crystal	system	theory	remark	result
an adlayer of (CH3)3CN on Mo(111)	1.55 nm² cell	rev-vdW-DF2	the surface itself rearranges; a forced packing, past saturation	Φ(θ = 5.2 nm⁻²) 3.05 eV; Bader net charge per adsorbed species (mean) at 5.2/nm² -0.92 e
Br adsorbed on clean Ru(0001), coverage 11.9 nm⁻²	surface unit cell of 0.76 nm²	RPBE//r2SCAN+rVV10	a rebuilt layer, which a real surface needn't reach; r2SCAN+rVV10 missed its lab check on level shifts	work function Φ 5.79 eV; ΔWF vs. unmodified surface 0.99 eV
clean copper (111) surface	inhibitor layer of chlorotrimethylsilane (bound by SiMe3Cl → SiC3H9* + Cl*), A = 1.48 nm², θ = 0.7 molecules nm⁻²	r2SCAN+rVV10	this layer may not form	work function Φ 4.59 eV